Calculated properties

The reaction Si-N + H2 → Si-H + H-N of one molecule with one Si-N bond in a-Si₄O₅N₂ (cleavage of one typical 1.74 Å bond between the attacked Si (bonded to 2 O, 2 N) and N (bonded to 3 Si, at 115° and 126° to the cleaved bond)) was studied in PBE0-D3(BJ) on r2SCAN+rVV10 geometries (remark: not checked against measurements; a learned potential made the glass), where its pre-reactive complex energy relative to the separated reactants (free molecule and empty glass) equals 0.00 eV.

a single Mn adatom on α-cristobalite SiO2(101) with 4.9 F per nm² (unreacted with the surface) was studied in HSE06+D3(BJ)//r2SCAN+rVV10 (remark: the same calculation in r2SCAN+rVV10 missed its lab check), where its energy gain on adsorption of an isolated atom, E(slab) + E(free atom) − E(adatom/slab) equals 0.31 eV.

Within PBEsol, the band of the antisymmetric N-C stretch of CH3 bonded to N (mixed with the rock of CH3 bonded to N; the lower in wavenumber of 2 such; one mode per cell) at the reacting site after the step Hf(NMe2)4 → Hf(NMe2)3* + NMe2* on ruthenium(0001) carrying a quarter monolayer of oxygen in hcp hollows, (2×2) (slab model with a cell area of 1.0 nm²) (remark: such values missed their lab check in r2SCAN+rVV10; the product may have lower forms) is found to have a vibrational frequency in the harmonic approximation of 1011 cm⁻¹.

Within r2SCAN, Li on Ta's site in TaN (space group P-62m) (the lowest of the inequivalent sites) (remark: not checked against measurements; may not be converged with the cell's size) is found to have a solution energy of Li relative to bulk Li and bulk Ta of 0.64 eV.

A defect pair of a chlorine-for-oxygen substitution and a germanium-for-zirconium substitution in monoclinic ZrO₂ (charge-state-specific ground-state geometry) was studied in HSE06 (remark: not checked against measurements), where its charge-state +1 relaxation volume, Fermi level pinned to the valence band edge equals 6.9 Å³, its trace of the relaxation volume tensor for q = +1, E_F at the CBM equals 6.3 Å³, its change in formation energy per unit tensile biaxial strain in the (001) plane for charge state +1 with the Fermi level at the valence band maximum equals 61 meV/% and its linear coefficient of E_f(ε) for uniaxial stress in the [100] direction, ε > 0 in tension, charge state +1, ε_F at the VBM equals 11 meV/%.

V_Ga near the interface of Si₃N₄ on polar Al₀.₂₅Ga₀.₇₅N surfaces (interface 1 (Si₃N₄ against metal-polar (0001) Al₀.₂₅Ga₀.₇₅N), 5.8 Å into Al₀.₂₅Ga₀.₇₅N, bonded to 4 N) was studied in HSE06 (remark: one site in one model; the defect moves or rebonds away from this site; this method missed its lab check), where its E(+3/0) − E_V, with E_V of amorphous Si₃N₄ equals 0.21 eV and its depth of the (+3/0) defect level below the conduction band edge of amorphous Si₃N₄ equals 4.23 eV.

Within ωB97M-V/SMD//B3LYP-D4, the aqueous cleavage of the Ga-O bond of Ga(OH)2(H2O)-OGa(OH)2(H2O) (a cluster model of Ga2O3) by two HF (3 further explicit waters, etchant at 1 mol/L, its parts already together, a path on which the metal first binds the new group) (remark: this method missed its lab check; includes the metal's uptake of water; the metal may hold too few waters; forms with a further bridge, which can be much lower, were left out) is found to have an electronic energy of the reactant complex relative to the isolated reactants of -122.9 kJ/mol, an electronic energy of the first saddle point (Ga–F bond formation) measured from the separated reactants of -103.9 kJ/mol, an E_el(INT1, bond intact, new non-water group on the metal) − E_el(separated reactants) of -153.7 kJ/mol and a TS2 electronic energy referenced to the free reactants (Ga-F bond-forming step) of -131.4 kJ/mol.

A C atom (bonded to 3 H and Si; one of 3 alike) of intact adsorbed SiMe4 on bare (001) surface of monoclinic HfO₂ (coverage = 0.95/nm2) was studied in PBEsol ΔSCF on r2SCAN+rVV10 geometries (remark: not checked against measurements; the surface is metastable, as it has a lower form), where its core-level C 1s binding-energy shift (relative to C bonded to 3 H and Si in gaseous SiMe4) equals -0.12 eV.

Within HSE06 (relaxed in HSE06), O interstitial in 2:1:1 (In:Ga:Zn) amorphous In-Ga-Zn oxide (mean value over the sites) (remark: a learned potential made the glass; not checked against measurements; it may sooner change its charge at most sites; a lower hop is often missed) is found to have a lowest single-hop barrier (charge -2, the spare oxide ion moves on) of 0.91 eV and a lowest single-hop barrier (charge 0, the O-O bond passes to another pair of O) of 1.41 eV.

diffusion of the pair of substitutional Cl and a vacancy on Al sites along the Σ5 (310)[001] symmetric tilt grain boundary in CsCl-type NiAl was studied in r2SCAN (remark: not checked against measurements; a lower path may exist), where its energy barrier to migration along [001] equals 1.46 eV.

Within ωB97X-D3(BJ), the gas-phase protonolysis TS for Rh(CH₃O)₂F₄ + CH₃OH → Rh(CH₃O)₃F₃ + HF (quartet spin surface) is found to have an interatomic distance R(Rh-F) of the cleaving bond of 3.25 Å, a Mayer bond order for the Rh-F bond being cleaved of 0.05, an interatomic distance R(H-O) of the cleaving bond of 1.66 Å, a Mayer bond order for the H-O bond being cleaved of 0.12, a r_Rh–O (forming bond) of 3.10 Å and a Mayer's bond order for the nascent rhodium-oxygen bond of 0.05.

Randomly placed Y atoms on Si sites in YSi (space group Cmcm) (6.2 per 100 lattice sites, or 12% of the Si sites) was studied in PBEsol, where its root mean square deviation (RMSD) of atomic positions from the lattice sites equals 0.22 Å and its greatest principal strain in any simulation cell with respect to the perfect crystal of equal volume, uncertain by ≤2 points equals 2.5 %.

Within LC-ωPBE-D3(BJ)/SMD//B3LYP-D4, the rupture of the Si–N linkage upon HF₂⁻ attack on Si(OH)₃–NHSiH₃ (a molecular model of silicon nitride) in aqueous media (microsolvated with 1 extra H2O, 1 mol·L⁻¹ etchant, associative (via adduct)) (remark: this method missed its lab check; with so few waters the separated reactants lie too high, so the etchant seems too reactive) is found to have a Gibbs free energy of the product complex relative to the separated reactants at 25 °C of -14.6 kJ/mol.

the rupture of the Ge–O linkage of GeF₃–OSi(OH)₃ (a molecular model of germanium silicate) on reaction with H₃PO₄ in water (plus 3 explicit H2O, etchant conc. 1 M, proceeding associatively) was studied in PBE0-D3(BJ)/SMD//B3LYP-D4 (remark: this method missed its lab check), where its ΔG‡ at 25 °C (maximum rise in G from the reactants or any prior minimum) equals 49.8 kJ/mol and its log₁₀(k_TST/s⁻¹) per bond (25 °C, [etchant] = 1 M) equals 4.1.

Within RPBE on r2SCAN geometries, interstitial Sn in amorphous TiB₂ (inserted into the largest voids, then relaxed, average over sites) (remark: not checked against measurements; a learned potential made the glass; an estimate, as the glass settled further at some sites; the glass settled further at some sites) is found to have an E_sol (ref. bulk Sn) of 1.50 eV.

the reaction NiCp2(g) + 1/3 (CH3)2NNH2(g) → Ni(s) + 2 CpH(g) + 2/3 HCN(g) was studied in CCSD(T) with measured sublimation enthalpies, where its change in enthalpy on reaction, ΔH, at 298 K equals 0.50 eV.

Nb_5 cluster on the clean α-Al₂O₃(0001) surface (most favorable adsorption geometry found, cluster unreacted with the surface) was studied in rev-vdW-DF2 (remark: the same calculation in r2SCAN+rVV10 missed its lab check; the program warned about an electronic state), where its binding energy per atom relative to free atoms (positive = bound) equals 5.42 eV.

Within r2SCAN, a defect pair of a substitutional gold atom and a substitutional bismuth atom in diamond cubic Si (total magnetization (μB): 0 for q = 0, 1 for q = -1) (remark: the spin is unsure; such values missed their lab check) is found to have a PL band width W(0 K) for electron capture by the 0 state of 0.08 eV and an emission bandwidth at 0 K for hole capture by a center of charge -1 of 0.07 eV.

Within r2SCAN+rVV10, an antiparallel bilayer of Bi2Te3 sliding from AbCaB CbAcB to AbCaB AcBaC stacking (site letters run upward through the stack, cations lowercase and anions uppercase) (remark: not checked against measurements) is found to have a change in the electrostatic potential discontinuity, top-side minus bottom-side vacuum of -92.9 mV, a switchable out-of-plane polarization P_2D (half the absolute change in dipole per area) of 0.411 pC/m, an interlayer binding energy of 18.51 meV/Å^2, a potential energy barrier for sliding one layer over the other of 29.53 meV per unit cell, a sliding energy barrier per unit area of 1.786 meV/Å^2 and a maximum shear stress along the interlayer sliding path of 361 MPa.

ZrN(100), starting from the clean surface, with 9.5 N per nm² each exchanged for 3 F (in-plane supercell area: 0.84 nm2) was studied in rev-vdW-DF2//r2SCAN+rVV10 (remark: a rebuilt layer, which a real surface needn't reach; its electronic state is in doubt), where its surface work function equals 5.39 eV and its work function shift with respect to the unmodified surface equals 2.67 eV.

a vacancy of In beside an adatom of H in free-standing monolayer InSe was studied in rev-vdW-DF2 (remark: one charge is never the lowest in HSE06 (negative U); such values missed their lab check), where its trap level E_t − E_v (+1/0) equals -0.12 eV, its trap depth E_c − E_t (+1/0) equals 1.58 eV and its (+1/0) charge transition level relative to the vacuum level equals -6.28 eV.

Within r2SCAN on r2SCAN+rVV10 geometries, an Al atom (bonded to 3 H and N, and to 3 Mo of the surface) of intact adsorbed AlH3(NMe3) on pristine molybdenum (110) substrate (coverage = 0.89/nm2) (remark: at best metastable, as a reacted form is lower) is found to have a Bader charge on Al in the ground state of 1.96 e, a q_Bader(Al) with the core hole (hole charge included) of 1.21 e and a gain in QTAIM electron population of the adsorbate due to the core hole (exaggerates the charge transfer) of 1.27.

Within PBE0-D3(BJ) on r2SCAN+rVV10 geometries, the reaction Nb-O + H2 → Nb-H + H-O of one molecule with one Nb-O bond in amorphous Nb2O5 (at one 3.99 Å bond picked for a low transition state, with the attacked Nb bonded to 6 O, and the leaving O to 2 Nb at angles of 55° and 167° to the bond) (remark: the same calculation in r2SCAN+rVV10 missed its lab check on reaction energies; a learned potential made the glass; other bonds change too; the search is unsure in glasses with a metal; reducing the cations instead may be far more favourable; the attacked bond doesn't fully break; counted from a lower form of the glass) is found to have a reaction energy relative to the gas-phase molecule and the pristine glass (negative = exothermic) of 0.19 eV.

Within harmonic transition-state theory on r2SCAN+rVV10//rev-vdW-DF2, the reaction SiCl3CH3* → CH3* + SiCl3* on Mo/Si-terminated tetragonal MoSi2(110) (remark: the same calculation in rev-vdW-DF2 missed its lab check on barriers; DFT didn't follow the whole path) is found to have a log10 k_fwd (s⁻¹) at 200 °C of -4.5, a log10 k_fwd (s⁻¹) at 300 °C of -1.4, a log10 k_fwd (s⁻¹) at 400 °C of 0.7, a common logarithm of the rate constant of the back reaction in s⁻¹ per site, at 300 °C and unit coverages of 3.4 and a log10 of the fraction of gas-phase collisions with the surface that lead to reaction at 300 °C of -4.9.

The reaction Pd(NMe2)* + Cl* + HNMe2(g) → Pd(NMe2)2* + HCl(g) at a top Pd atom (originally bonded to 4 Cl) on (110)-oriented α-PdCl₂ (in-plane supercell area: 1.55 nm2) was studied in r2SCAN+rVV10 (remark: not checked against measurements), where its reaction energy of ligand uptake equals 0.24 eV.

the gas-phase reaction [ZnMeF]2 → 2 ZnMeF was studied in a collision-limit estimate on r2SCAN-D4//PBE0-D3(BJ) (remark: not checked against measurements), where its upper-bound log10 k(p→∞) at 200 °C, with k in s⁻¹ equals 4.1, its upper-bound log10 k(p→∞) at 300 °C, with k in s⁻¹ equals 6.3 and its upper-bound log10 k(p→∞) at 400 °C, with k in s⁻¹ equals 7.9.

Within ωB97M-V//ωB97X-D3(BJ), the gas-phase dissociative ionization e⁻ + TeCl(OSiMe3) → Te(OSiMe3) + Cl⁺ + 2 e⁻ (remark: not checked against measurements) is found to have a thermochemical reaction threshold ΔE(0 K) of 15.68 eV.

Within HSE06, interstitial H in amorphous Sn-Zn-O with an Sn/Zn atomic ratio of 1/1 (structure 1, 155 atoms per cell, E_F = E_C, μ = ½E(H₂)) (remark: a learned potential made the glass; not checked against measurements; includes a lasting rearrangement of the glass) is found to have a formation energy E_f at the most favorable site for OH with two neighboring trapped electrons at charge -1 of -0.37 eV.

An O atom (neighbours Ga at 1.88 Å (which has 4 O), Ga at 1.93 Å (4 O), In at 2.12 Å (6 O); 2.1 Å from the defect) at an O vacancy (charge +2; the missing O was bonded to 3 In and 1 Ga; nearest metals Ga at 2.3 Å, In at 2.3 Å, In at 2.4 Å, In at 2.7 Å and Ga at 2.9 Å) in amorphous indium gallium oxide with an atomic In:Ga ratio of 1:2 (spectrum broadened by 1 eV, photon energies calibrated using the experimental ZnO peak) was studied in r2SCAN with half a core hole (remark: not checked against measurements; a learned potential made the glass), where its O K-edge XANES peak height (absolute cross section, peak 1 of 2) equals 1.19 Mb and its O K-edge XANES peak height (absolute cross section, 2nd of 2 peaks) equals 0.99 Mb.

An O atom (neighbours In at 2.12 Å (which has 6 O), In at 2.14 Å (6 O), In at 2.16 Å (5 O)) in amorphous In₂O₃ (undefected host, quenched structure no. 6, broadening width 1 eV, energies corrected to reproduce the experimental peak in ZnO) was studied in LAK with a full core hole on r2SCAN geometries (remark: not checked against measurements; a learned potential made the glass), where its O K-edge XANES peak height (absolute cross section, peak 1 of 2) equals 0.99 Mb and its O K-edge XANES peak height (absolute cross section, 2nd of 2 peaks) equals 0.78 Mb.

The etch reaction LiF(s) + iPrOH(g) → Li(OiPr)(g) + HF(g) of bulk solid phase of LiF (space group Fm-3m) was studied in HSE06-D3(BJ)//r2SCAN+rVV10 (remark: only r2SCAN+rVV10 has a lab check's verdict), where its overall reaction energy per removed atom equals 3.81 eV.

Si-Ge bond oxidation by H₂O₂ + HF in water (SiGe, cluster model Si(GeH₃)₂(OH)-GeH₃) (3 additional explicit water molecules, 1 M preassociated etchant, stepwise oxidation) was studied in ωB97M-V/SMD//B3LYP-D4 (remark: this method missed its lab check), where its electronic energy of the reactant complex relative to the isolated reactants equals -34.7 kJ/mol, its electronic energy of the first saddle point (Si–O bond making with 2 H transfers) relative to the separated-reactant asymptote equals 40.7 kJ/mol, its electronic energy of the intermediate adduct with respect to the isolated reactants equals -6.0 kJ/mol and its E_el(product complex) − E_el(separated reactants) equals -494.0 kJ/mol.